Computed values

Formula, Space group, System, Method, Remark, Result
ordered Hf0.5Ti0.5N, "I41/amd, tetragonal", "neutral Ti-site vacancy (V_Ti), relative to the pure elements, supercell of 32 atoms", OFR2, doubtful: it includes the strain energy of another functional's geometry, defect formation energy 2.42 eV
Zr2Ti3VC6, "P4/mmm, tetragonal", "Ta on the Zr site (Ta_Zr), 1/8 substitution", r2SCAN, -, substitution energy -0.44 eV
CoPt2, I41/amd, "(001) surface, 22.9 Å film", PBEsol, -, surface energy 2.79 J/m2
W5Mo, P4/mmm, "(110) surface, 4.5 Å film", r²SCAN+SOC, doubtful, density of states within about 0.2 eV of the Fermi level 0.848 states/eV per atom